DFT results

According to DD-PBE0 on HSE06 geometries, magnesium incorporated on the silicon sublattice adjacent to an oxygen interstitial defect in 4H-silicon carbide (4H polytype, charge -1, spin 1/2, on the quasi-cubic site of Si, about Cs symmetry, nucleus: C with 4 Si at 1.86 to 1.90 Å, 2.83 Å from the atom with the most spin, mean of 2 alike) has an A_iso(¹³C) of 20.0 MHz, a dipolar part of the ¹³C hyperfine interaction, (A∥ − A_iso)/2 of 4.03 MHz and a net unpaired spin inside the atomic Voronoi polyhedron of 0.037 electrons.